Simulation summary

Q: What does DFT-r2SCAN give for Li2LaCeO2Se2 in P4mm?
A: The net magnetic moment μ is 0.0 μ_B/atom.

Task: estimate the r²SCAN+rVV10 result for C₄H₁₂Cl₂FeO₄ in P2₁/c, No. 14.
Answer: maximum integrated spin magnetization within an atomic sphere 3.42 μ_B, average spin splitting in the highest 1 eV of occupied states 0.001 eV, splitting between spin-up and spin-down bands averaged over the bottom 1 eV of empty states 0.00 eV and energy change from the most favourable altermagnetic order to the most favourable competing order 0.1 meV per magnetic atom